Simulation summary

monoclinic (P21/c) ZrO2 with La on 6.25% of the cation sites and Ta on 6.25% of the cation sites, clamped to the polar phase's (001) plane at -2% biaxial strain, in its own lowest orientation, one quasi-random Zr28La2Ta2O64 cell | HSE06 on r2SCAN+rVV10 geometries (remark: not checked against measurements) | shift of the highest occupied level from its position in the polar Pca2_1 film, using anion alignment -0.05 eV | CBM position referenced to the CBM of the polar Pca21 film, using anion alignment -0.15 eV
Sr-doped m-Hf₀.₅Zr₀.₅O₂ (P21/c), 3.12 cat% Sr, with 1.56% compensating O vacancies, clamped to the polar phase's (111) plane at 0% biaxial strain, in its own lowest orientation, one quasi-random Zr16Hf15SrO63 cell | HSE06 on r2SCAN+rVV10 geometries (remark: not checked against measurements; the monoclinic phase is strongly distorted) | shift of the highest occupied level from its position in the polar Pca2_1 film, using anion alignment -0.06 eV | CBM position referenced to the CBM of the polar Pca21 film, using anion alignment 0.12 eV
monoclinic (P21/c) HfO2 with La on 6.25% of the cation sites and compensating vacancies on 1.56% of the O sites, clamped to the polar phase's (001) plane at -2% biaxial strain, in its own lowest orientation, one quasi-random Hf30La2O63 cell | HSE06 on r2SCAN+rVV10 geometries (remark: not checked against measurements) | shift of the highest occupied level from its position in the polar Pca2_1 film, using anion alignment -0.04 eV | CBM position referenced to the CBM of the polar Pca21 film, using anion alignment 0.04 eV
non-polar orthorhombic (Pbcn) HfO2 with Al on 6.25% of the cation sites and Ta on 6.25% of the cation sites, clamped to the polar phase's (001) plane at 0% biaxial strain, in its own lowest orientation, one quasi-random Hf28Al2Ta2O64 cell | HSE06 on r2SCAN+rVV10 geometries (remark: not checked against measurements) | shift of the highest occupied level from its position in the polar Pca2_1 film, using anion alignment -0.21 eV | CBM position referenced to the CBM of the polar Pca21 film, using anion alignment -0.02 eV